Crystal	Symmetry	System	Theory	Remark	Energy of formation [eV]
Hf3ZrMoWN6	R3	neutral Mo vacancy, 48-atom cell, from the pure elements	DFT-PBEsol	doubtful: the cell's symmetry or starting geometry may have kept it from a lower structure	0.9
MoSe<sub>4</sub>W	P-6m2	V<sub>Mo</sub><sup>×</sup>, under +0.75% of biaxial strain in the (0001) plane, 24-atom cell, from the pure elements	optB88-vdW	doubtful: it includes the strain energy of another functional's geometry	4.6
GeO<sub>8</sub>Si<sub>3</sub>	Cmmm	V<sub>Si</sub><sup>×</sup> (site 1 of 2), 24-atom cell, from the pure elements	DFT-PBEsol	doubtful: it includes the strain energy of another functional's geometry	14.0
GeBiSbTe4	R3m	neutral germanium interstitial (Ge_i), 28-atom simulation cell, with respect to the elemental phases	PET-MAD-S 1.6 (machine-learned potential)	doubtful: it includes the strain energy of another functional's geometry	1.5
CGeSi<sub>2</sub>	R3m	V<sub>Ge</sub><sup>×</sup>, 28-atom cell, from the pure elements	DFT-r2SCAN	doubtful	-0.8
Al<sub>4</sub>SSe<sub>3</sub>	P3m1	V<sub>Al</sub><sup>×</sup> (site 3 of 4), 32-atom cell, from the pure elements	SevenNet-l3i5+D3(BJ) (machine-learned potential)	-	2.3
Zr3NbN4	Cmmm	neutral Zr vacancy (site 1 of 2), 32-atom cell, from the pure elements	SevenNet-l3i5 (machine-learned potential)	-	2.7
PbSnSe2	P1	neutral Se-on-Pb antisite (site 3 of 3), 24-atom cell, from the pure elements	DFT-PBE	doubtful: it includes the strain energy of another functional's geometry	2.1
AuAgTe4	P2/c	neutral Te interstitial, 24-atom cell, from the pure elements	DFT-PBE	-	1.4
GePt<sub>2</sub>Si	Pmma	Si<sub>Pt</sub><sup>×</sup> (next to 2 Ge and 4 Si), 32-atom cell, from the pure elements	DFT-PBEsol	-	3.5
Si<sub>4</sub>TaW	Cmmm	Si<sub>W</sub><sup>×</sup>, 36-atom cell, from the pure elements	DFT-PBEsol	-	3.7
O<sub>8</sub>Sn<sub>3</sub>Zn<sub>2</sub>	P6<sub>3</sub>mc	V<sub>Sn</sub><sup>×</sup>, 26-atom cell, from the pure elements	MACE-MPA-0+D3(BJ) (machine-learned potential)	-	10.0
Co<sub>9</sub>S<sub>8</sub>	I4/mmm	Co<sub>S</sub><sup>×</sup> (4-fold site), 34-atom cell, S-rich	MACE-MPA-0 (machine-learned potential)	-	4.5
Al<sub>2</sub>O<sub>8</sub>SnZn<sub>3</sub>	Cm	V<sub>O</sub><sup>×</sup> (site 8 of 8), 28-atom cell, from the pure elements	DFT (LDA)	doubtful: it includes the strain energy of another functional's geometry	4.8
MoS<sub>4</sub>Ti	P-6m2	Mo<sub>Ti</sub><sup>×</sup>, 24-atom cell, from the pure elements	optB88-vdW	-	1.7
SiGe	Iba2	neutral Ge-on-Si antisite, 32-atom cell, Si-rich	DFT (LDA)	doubtful: it includes the strain energy of another functional's geometry	-0.3